Simulation summary

formula & symmetry & theory & result \\
\hline
LaMn2Si2 & I4/mmm & r²SCAN & Si 3p PDOS per atom integrated over occupied states 3.2; occupied Si 3p band centre relative to EF -3.16 eV \\
Ba₂Pt₆GeAs & R3̄m, No. 166 & r²SCAN & Ge 4p PDOS per atom integrated over occupied states 3.0; occupied Ge 4p band centre relative to EF -4.27 eV; As 4s PDOS per atom integrated over occupied states 1.5; occupied As 4s band centre relative to EF -12.93 eV; As 4p PDOS per atom integrated over occupied states 3.8; occupied As 4p band centre relative to EF -5.06 eV \\
Mg2MnPuO6 & R3 & r2SCAN+U & O 2p PDOS per atom integrated over occupied states 5.0; band center ε_2p − E_VBM of occupied O states -2.96 eV \\
Cs₂SrU₂O₇ & I4/mmm, No. 139 & r2SCAN+U & Cs 5p PDOS per atom integrated over occupied states 5.9; band center ε_5p − E_VBM of occupied Cs states -8.32 eV; U 6d PDOS per atom integrated over occupied states 1.7; band center ε_6d − E_VBM of occupied U states -3.98 eV; U 5f PDOS per atom integrated over occupied states 2.6; band center ε_5f − E_VBM of occupied U states -1.58 eV \\
Ti₃Rh₄Cu & P4/mmm, No. 123 & r²SCAN & Ti 3d PDOS per atom integrated over occupied states 2.7; occupied Ti 3d band centre relative to EF -3.11 eV; Rh 4d PDOS per atom integrated over occupied states 8.3; occupied Rh 4d band centre relative to EF -3.51 eV; Cu 3d PDOS per atom integrated over occupied states 9.7; occupied Cu 3d band centre relative to EF -2.64 eV \\
Cu13P2 & P-1 & r²SCAN & Cu 3d PDOS per atom integrated over occupied states 9.7; occupied Cu 3d band centre relative to EF -3.32 eV; P 3p PDOS per atom integrated over occupied states 4.2; occupied P 3p band centre relative to EF -5.29 eV \\
YAgSn₂ & P4/mmm, No. 123 & r²SCAN & Y 4d PDOS per atom integrated over occupied states 2.4; occupied Y 4d band centre relative to EF -2.53 eV; Ag 4d PDOS per atom integrated over occupied states 9.8; occupied Ag 4d band centre relative to EF -4.99 eV; Sn 5s PDOS per atom integrated over occupied states 1.5; occupied Sn 5s band centre relative to EF -7.42 eV \\
Ba6P3O & Cmc21 & r2SCAN+rVV10 & Ba 5p PDOS per atom integrated over occupied states 5.9; occupied Ba 5p band centre relative to EF -14.19 eV; P 3p PDOS per atom integrated over occupied states 4.8; occupied P 3p band centre relative to EF -2.03 eV; O 2p PDOS per atom integrated over occupied states 5.3; occupied O 2p band centre relative to EF -3.89 eV \\
Hf2Cr3Ir & P63/mmc & r²SCAN & Hf 5d PDOS per atom integrated over occupied states 3.0; occupied Hf 5d band centre relative to EF -2.27 eV; Cr 3d PDOS per atom integrated over occupied states 5.1; occupied Cr 3d band centre relative to EF -2.05 eV; Ir 5d PDOS per atom integrated over occupied states 7.9; occupied Ir 5d band centre relative to EF -3.61 eV \\
KTl₂Sb & Cmcm, No. 63 & r2SCAN+rVV10 & Sb 5s PDOS per atom integrated over occupied states 1.6; occupied Sb 5s band centre relative to EF -8.99 eV; Sb 5p PDOS per atom integrated over occupied states 3.6; occupied Sb 5p band centre relative to EF -2.45 eV \\
RbCdSnBr₅ & C2/c, No. 15 & r2SCAN+rVV10 & Rb 4p PDOS per atom integrated over occupied states 6.0; band center ε_4p − E_VBM of occupied Rb states -10.37 eV; Cd 4d PDOS per atom integrated over occupied states 10; band center ε_4d − E_VBM of occupied Cd states -8.35 eV; Sn 5s PDOS per atom integrated over occupied states 2.0; band center ε_5s − E_VBM of occupied Sn states -5.09 eV \\
CaAg₂Zn₂ & I4/mmm, No. 139 & r²SCAN & Ag 4d PDOS per atom integrated over occupied states 9.9; occupied Ag 4d band centre relative to EF -5.19 eV; Zn 3d PDOS per atom integrated over occupied states 10; occupied Zn 3d band centre relative to EF -7.55 eV \\
cobalt digermanide & Cmce, No. 64 & r²SCAN & Co 3d PDOS per atom integrated over occupied states 8.0; occupied Co 3d band centre relative to EF -1.80 eV; Ge 4s PDOS per atom integrated over occupied states 1.4; occupied Ge 4s band centre relative to EF -8.81 eV; Ge 4p PDOS per atom integrated over occupied states 2.7; occupied Ge 4p band centre relative to EF -4.21 eV \\
La₃GaAl₃ & C2/m, No. 12 & r²SCAN & La 5d PDOS per atom integrated over occupied states 2.2; occupied La 5d band centre relative to EF -1.51 eV; La 4f PDOS per atom integrated over occupied states 0.1; occupied La 4f band centre relative to EF -1.11 eV; Ga 4s PDOS per atom integrated over occupied states 1.1; occupied Ga 4s band centre relative to EF -6.63 eV \\
C₁₁H₁₄BCoF₄ & Cc, No. 9 & r2SCAN+rVV10 & H 1s PDOS per atom integrated over occupied states 0.6; band center ε_1s − E_VBM of occupied H states -5.41 eV; F 2p PDOS per atom integrated over occupied states 5.6; band center ε_2p − E_VBM of occupied F states -4.19 eV \\
SrAu₂(SO₄)₄ & C2/c, No. 15 & r²SCAN & Au 5d PDOS per atom integrated over occupied states 8.9; band center ε_5d − E_VBM of occupied Au states -3.45 eV; S 3p PDOS per atom integrated over occupied states 1.2; band center ε_3p − E_VBM of occupied S states -6.27 eV; O 2p PDOS per atom integrated over occupied states 4.8; band center ε_2p − E_VBM of occupied O states -3.18 eV \\
Cs₃La(N₃)₆ & P1̄, No. 2 & r²SCAN & Cs 5p PDOS per atom integrated over occupied states 6.0; band center ε_5p − E_VBM of occupied Cs states -6.99 eV; La 5d PDOS per atom integrated over occupied states 1.3; band center ε_5d − E_VBM of occupied La states -4.34 eV; La 4f PDOS per atom integrated over occupied states 0.2; band center ε_4f − E_VBM of occupied La states -2.24 eV \\
Co₃Zn₂Ga₂ & R3̄m, No. 166 & r²SCAN & Co 3d PDOS per atom integrated over occupied states 8.0; occupied Co 3d band centre relative to EF -1.59 eV; Zn 3d PDOS per atom integrated over occupied states 10; occupied Zn 3d band centre relative to EF -7.15 eV; Ga 4s PDOS per atom integrated over occupied states 1.3; occupied Ga 4s band centre relative to EF -7.09 eV \\
CrVW₂O₈ & Cmmm, No. 65 & r2SCAN+U & Cr 3d PDOS per atom integrated over occupied states 4.0; band center ε_3d − E_VBM of occupied Cr states -3.29 eV; V 3d PDOS per atom integrated over occupied states 3.0; band center ε_3d − E_VBM of occupied V states -2.53 eV; W 5d PDOS per atom integrated over occupied states 3.2; band center ε_5d − E_VBM of occupied W states -5.14 eV \\
La₄InSbN & Cmcm, No. 63 & r2SCAN+rVV10 & La 5d PDOS per atom integrated over occupied states 1.9; occupied La 5d band centre relative to EF -2.05 eV; La 4f PDOS per atom integrated over occupied states 0.2; occupied La 4f band centre relative to EF -1.92 eV; In 5s PDOS per atom integrated over occupied states 1.2; occupied In 5s band centre relative to EF -5.29 eV \\
(C₁₂H₁₄N₂)Cl₂ & P1̄, No. 2 & r2SCAN+rVV10 & Cl 3p PDOS per atom integrated over occupied states 5.7; band center ε_3p − E_VBM of occupied Cl states -0.32 eV \\
Y₃IrO₆ & R3̄, No. 148 & r²SCAN & Y 4d PDOS per atom integrated over occupied states 1.2; band center ε_4d − E_VBM of occupied Y states -4.60 eV; Ir 5d PDOS per atom integrated over occupied states 7.1; band center ε_5d − E_VBM of occupied Ir states -2.64 eV; O 2p PDOS per atom integrated over occupied states 4.9; band center ε_2p − E_VBM of occupied O states -4.19 eV \\
C₁₄H₈O₂N₂Br₂ & P1̄, No. 2 & r2SCAN+rVV10 & N 2p PDOS per atom integrated over occupied states 4.0; band center ε_2p − E_VBM of occupied N states -6.26 eV; Br 4p PDOS per atom integrated over occupied states 5.0; band center ε_4p − E_VBM of occupied Br states -3.71 eV \\
YNiCu₂Ga₄ & R3̄m, No. 166 & r²SCAN & Y 4d PDOS per atom integrated over occupied states 2.1; occupied Y 4d band centre relative to EF -2.21 eV; Ni 3d PDOS per atom integrated over occupied states 8.9; occupied Ni 3d band centre relative to EF -2.04 eV; Cu 3d PDOS per atom integrated over occupied states 9.7; occupied Cu 3d band centre relative to EF -3.73 eV \\
LaBi₃Ti₃O₁₂ & Pc, No. 7 & r²SCAN & La 5d PDOS per atom integrated over occupied states 1.1; band center ε_5d − E_VBM of occupied La states -2.77 eV; La 4f PDOS per atom integrated over occupied states 0.2; band center ε_4f − E_VBM of occupied La states -1.72 eV; Bi 6s PDOS per atom integrated over occupied states 1.8; band center ε_6s − E_VBM of occupied Bi states -8.06 eV \\
GdPb3 & Pm-3m & r²SCAN & Gd 5d PDOS per atom integrated over occupied states 2.1; occupied Gd 5d band centre relative to EF -2.56 eV; Gd 4f PDOS per atom integrated over occupied states 7.1; occupied Gd 4f band centre relative to EF -6.13 eV; Pb 6s PDOS per atom integrated over occupied states 1.7; occupied Pb 6s band centre relative to EF -8.53 eV \\
Pb₃O₂(TeO₃) & Cmc2₁, No. 36 & r2SCAN+rVV10 & Pb 6s PDOS per atom integrated over occupied states 1.7; band center ε_6s − E_VBM of occupied Pb states -5.75 eV; Pb 6p PDOS per atom integrated over occupied states 1.1; band center ε_6p − E_VBM of occupied Pb states -2.63 eV; Te 5s PDOS per atom integrated over occupied states 1.3; band center ε_5s − E_VBM of occupied Te states -8.54 eV \\
ordered Ba₃SiI₁.₅Cl₀.₅ & C2/m, No. 12 & r2SCAN+rVV10 & Cl 3p PDOS per atom integrated over occupied states 5.8; occupied Cl 3p band centre relative to EF -6.17 eV \\
CaPd₄ZnGa₂ & R3̄m, No. 166 & r²SCAN & Pd 4d PDOS per atom integrated over occupied states 9.4; occupied Pd 4d band centre relative to EF -3.32 eV; Zn 3d PDOS per atom integrated over occupied states 10; occupied Zn 3d band centre relative to EF -7.55 eV; Ga 4s PDOS per atom integrated over occupied states 1.3; occupied Ga 4s band centre relative to EF -6.86 eV \\
CoNi₂CuAl₄ & R3̄m, No. 166 & r²SCAN & Co 3d PDOS per atom integrated over occupied states 8.0; occupied Co 3d band centre relative to EF -2.25 eV; Ni 3d PDOS per atom integrated over occupied states 9.0; occupied Ni 3d band centre relative to EF -2.53 eV; Cu 3d PDOS per atom integrated over occupied states 9.7; occupied Cu 3d band centre relative to EF -4.31 eV \\
Ba₂Zn₃Ga₄Sn & P4̄m2, No. 115 & r²SCAN & Ga 4p PDOS per atom integrated over occupied states 2.8; occupied Ga 4p band centre relative to EF -2.50 eV; Sn 5s PDOS per atom integrated over occupied states 1.3; occupied Sn 5s band centre relative to EF -7.66 eV; Sn 5p PDOS per atom integrated over occupied states 2.9; occupied Sn 5p band centre relative to EF -3.43 eV \\
Ti2Cu2Zn & I4/mmm & r²SCAN & Ti 3d PDOS per atom integrated over occupied states 3.0; occupied Ti 3d band centre relative to EF -1.45 eV; Cu 3d PDOS per atom integrated over occupied states 9.7; occupied Cu 3d band centre relative to EF -3.46 eV; Zn 3d PDOS per atom integrated over occupied states 10; occupied Zn 3d band centre relative to EF -7.57 eV \\